Calculations on P-6m2 WN(10-10) on Fm-3m Cu(100), fit 4 with r²SCAN+rVV10 yield a work of interfacial separation of 1.78 J m⁻², a smallest cross-interface atomic separation of 2.02 Å and a contact potential difference of 0.428 eV.